First-principles data

Compound  Space group  System  Method  Remark  Result
an isolated pair of neutral Ne and Ta atoms  -  lowest electronic state found, classical scattering by the repulsive part of the potential, by centre-of-mass energy  scalar-relativistic Hartree-Fock  not checked against measurements  momentum-transfer cross section (at 100 eV) 3.33 Å²; momentum-transfer cross section (at 300 eV) 1.95 Å²; momentum-transfer cross section (at 1000 eV) 1.02 Å²; momentum-transfer cross section (at 3000 eV) 0.509 Å²
N_O in a-InGaZnO$_4$  -  at an O site originally bonded to Ga at 1.90 Å, Zn at 2.13 Å, In at 2.18 Å, In at 2.25 Å  HISS  a learned potential made the glass; not checked against measurements, and a related check on crystals missed; a single hole may be bound too weakly; one site in one model  effective correlation energy U 0.25 eV
S at the asymmetric 52.2° grain boundary (3 $\bar{4}$ 0)/(2 $\bar{1}$1 10) (Σ75) in fcc Ir  -  lowest arrangement found, 3.61 solute atoms per nm²  LAK + Landauer transport  the same calculation in r2SCAN missed its lab check on pure metals' clean boundaries; the solute changed the boundary's structure  specific resistance added to the clean boundary's 0.131 fΩ m²; specific resistance 0.747 fΩ m²; mean electron reflection probability (incident from the (3 -4 0) grain) 60.1 %; mean electron reflection probability (incident from the (2 -11 10) grain) 59.4 %; Landauer conductance per area 0.8004 ×10¹⁵ S/m²
surface decomposition of AlClF$_2$* to AlF$_2$* + Cl* on the Al termination of Al$_3$Ti(110)  -  -  r2SCAN+rVV10//rev-vdW-DF2  this method puts whole depositions too far uphill  reaction energy (each species adsorbed separately) 0.49 eV
B(OH)$_2$-OSi(OH)$_3$ + H$_2$PO$_4$⁻ reaction in water (B–O cleavage, borosilicate glass cluster model)  -  3 further explicit waters, etchant at 1 mol/L, associative path  PBE0-D3(BJ)/SMD//B3LYP-D4  this method missed its lab check  Gibbs energy of the reactant complex relative to the separated reactants (25 °C) -12.5 kJ/mol; Gibbs energy of the first transition state relative to the separated reactants (B-O forms, 25 °C) 18.9 kJ/mol; Gibbs energy of the first intermediate relative to the separated reactants (adduct, 25 °C) 6.5 kJ/mol; Gibbs energy of the second intermediate relative to the separated reactants (adduct, 25 °C) 31.9 kJ/mol; Gibbs energy of the product complex relative to the separated reactants (25 °C) -0.1 kJ/mol
aqueous cleavage of the Si-O bond of Si(OH)3-OB(OH)3⁻ (a cluster model of borosilicate glass) by F⁻  -  3 further explicit waters, etchant at 1 mol/L, associative path  LC-ωPBE-D3(BJ)/SMD//B3LYP-D4  this method missed its lab check; continuum solvation is poor at so high a charge  Gibbs energy of the reactant complex relative to the separated reactants (25 °C) 26.7 kJ/mol; Gibbs energy of the first transition state relative to the separated reactants (Si-F forms, 25 °C) 68.7 kJ/mol; Gibbs energy of the first intermediate relative to the separated reactants (adduct, 25 °C) 63.1 kJ/mol; Gibbs energy of the second intermediate relative to the separated reactants (adduct, 25 °C) 83.0 kJ/mol; Gibbs energy of the third transition state relative to the separated reactants (Si-O breaks, 25 °C) 91.3 kJ/mol; Gibbs energy of the product complex relative to the separated reactants (25 °C) 48.2 kJ/mol
gold  Fm$\bar{3}$m, #225  in shear on (110) along [1-10], other stresses relaxed  r2SCAN meta-GGA  -  volume change (at 1.4% shear strain) 0.0 %; volume change (at 3.5% shear strain) 0.0 %; volume change (at 7% shear strain) 0.1 %; volume change (at 10.5% shear strain) 0.2 %; volume change (at 12.2% shear strain) 0.2 %; volume change (at 14% shear strain) 0.2 %
gas-phase dissociative ionization e⁻ + CoCp(CO)(N2) → CoCp(CO) + N2⁺ + 2 e⁻  -  -  PBE0-D3(BJ)//ωB97X-D3(BJ)  not checked against measurements; a ground state's spin is unsure  thermochemical threshold energy at 0 K 15.96 eV
elementary step C$_2$H$_5$* → CH$_3$* + CH$_2$* on Al-terminated γ-phase TiAl(110)  -  -  rev-vdW-DF2  this method missed its lab check  activation barrier from the adsorbed reactant 1.17 eV
MoF$_6$ on Si$_{0.5}$Ge$_{0.5}$(100)-(2×1):Cl, one Cl on every dimer atom  -  coverage 0.82 per nm², intact  r2SCAN+rVV10  the gap nearly closes, so it's sensitive to the cell and method; one random arrangement of the alloy  net Bader charge on the adsorbate -0.06 e; vacuum level shift on adsorption 0.01 eV
Si(OH)F$_2$-F + H$_3$O⁺(aq) (acid hydrolysis, Si–F cleavage)  -  3 further explicit waters, etchant at 1 mol/L, associative path  PBE0-D3(BJ)/SMD//B3LYP-D4  this method missed its lab check; the change with temperature is unreliable; probably too high, as the hydronium must stay beside the bond  log10 of the Eyring rate per bond in s⁻¹ (80 °C, 1 mol/L of etchant) -0.1; log10 of the Eyring rate per bond in s⁻¹ (160 °C, 1 mol/L of etchant) 0.3
ferroelectric LiNbO3  R3c  Hf on Nb's site  r2SCAN with HSE06 band edges + a polaron self-interaction correction  spin-orbit coupling matters here, and is left out; less sure for a partly filled d or f shell; the host's gap is unsure; this method missed its lab check  transition level above valence band (+3/0) 1.06 eV; transition level below conduction band (+3/0) 3.97 eV; transition level above valence band (0/-1) 1.08 eV; transition level below conduction band (0/-1) 3.95 eV